Computed values

r²SCAN gives MnPd6Cu5 (space group Cmmm, No. 65) a total magnetic moment per atom of 0.00 μB per atom.